Simulation summary

| Compound | Space group | Functional | Remark | Excess enthalpy over a mechanical mixture of Pm WMo₃Se₂Te₆ and Pm WMo₃S₂Te₆ [meV per atom] |
|---|---|---|---|---|
| WMo₃SeSTe₆ | No. 6 | LDA | doubtful: it includes the strain energy of another functional's geometry | -0.500 |